First-principles data

Crystal, Symmetry, System, Theory, Remark, Density of states within about 0.2 eV of the Fermi energy [states/eV per atom]
bismuth oxytelluride, I4/mmm, -, GGA-PBEsol, -, 0.056
β-nickel monohydride, -, "(110) surface plane, film thickness 21.1 Å", revPBE, doubtful, 0.521